Zn₂Cd₂Se₃Te (space group No. 156) by PBEsol => bulk modulus 54 GPa
In₅AlN₆ (space group No. 156) by GFN1-xTB (tight binding) => bulk modulus 79 GPa
RuPd₂Ni₃Si₃ (space group No. 38) by PET-OMat-S (machine-learned potential) => bulk modulus 197 GPa
CdZnGe₄O₁₀ (space group No. 38) by MACE-MPA-0 (machine-learned potential) => bulk modulus 136 GPa